Simulation summary

Ag2ZnAlTe4 in I-4, In_Al, substituted fraction x = 1/4; WC; DOS near EF (about ±0.4 eV): 0.516 states/eV per atom
MoCoNi2Si5 in I-4m2, neutral Mo-on-Co antisite, 45-atom cell, from the pure elements; PBEsol; E_form: 2.23 eV
Mn3Fe8Si5 in Pm-3m; optPBE-vdW; DOS near EF (about ±0.4 eV): 0.667 states/eV per atom; spin polarization P close to the Fermi level: 79.82 %; highest spin moment of any atom: 2.518 μB
Pu2Rh2In in P4/mbm, (100) facet, 11.1 Å thick film; HSE06; calculated Eg: 0.00 eV
BaHSeI in Cmc2_1; HSE06; calculated Eg: 4.35 eV
RuO2 in C2/m, (100) facet, 13.8 Å thick film; HSE06 (remark: doubtful: it includes the strain energy of another functional's geometry); surface energy σ: 1.25 J/m²
Hf3Te2 in I4/mmm, Mo_Hf (13-fold site), substituted fraction x = 1/15; HSE06+D3(BJ); DOS near EF (about ±0.4 eV): 0.347 states/eV per atom
Fe3O4 in I4_1/amd, Ru_Fe (6-fold site), substituted fraction x = 1/12; HISS; DOS near EF (about ±0.4 eV): 0.079 states/eV per atom; spin polarization P close to the Fermi level: -100 %; M_tot per cell: 52 μB; highest spin moment of any atom: 4.258 μB
In3Al2AsSb4 in C2, (100) facet, 9.9 Å thick film; LDA; VBM depth below vacuum: 4.97 eV
zircon-type HfSiO4, substitutional vanadium on the Hf site, dopant: V, 25%; r2SCAN+D3(BJ)-ATM; M_tot per cell: 1 μB; highest spin moment of any atom: 0.980 μB
Ta3NbV2C6 in P4mm, v_V⁰ (site 2 of 2), relative to the pure elements, supercell of 48 atoms; LDA (remark: doubtful: it includes the strain energy of another functional's geometry); E_form: 4.79 eV
SrAg2BiF8 in P-1, Ag_i⁰, 36-atom supercell; r²SCAN (remark: doubtful: the average over energy may be far from the value at the Fermi level itself, and can even change the other way); DOS near EF (about ±0.4 eV): 0.534 states/eV per atom